First-principles data

| Formula | Space group | Case | Functional | Remark | Interstitial F–vacancy binding energy without zero-point correction (positive = attractive) [eV] | Trapping energy of interstitial fluorine at the vacancy (positive if trapping is favourable, including r2SCAN zero-point energy) [eV] |
|---|---|---|---|---|---|---|
| TiTaN₂ | I4₁/amd | V_N–F complex, F environment Ta_3Ti_3N_12 | r2SCAN+rVV10 on rescaled r2SCAN geometries | not checked against measurements; the real crystal is probably full of vacancies, unlike this ideal one | 3.34 | 3.38 |
| CoSi2 | Fm-3m | F trapped at a vacancy of Si, F next to 1 Si and 2 Co | r2SCAN+rVV10 on rescaled r2SCAN geometries | not checked against measurements | 1.15 | 1.13 |
| ZrC | Fm-3m | F trapped at a vacancy of C, F next to 6 Zr | r2SCAN+rVV10 on rescaled r2SCAN geometries | not checked against measurements | 4.34 | 4.35 |